DFT results

We ran HSE06 on r2SCAN geometries on a Zn atom (bonded to 4 O at 1.94 to 2.01 Å) in low-density a-InGaZnO₄ (ρ = 4.75 g/cm³) (sample 5, generated by quenching, no defect introduced) (remark: such values missed their lab check; a learned potential made the glass) and found that its ⁶⁷Zn quadrupole coupling constant (C_Q) is -14.8 MHz.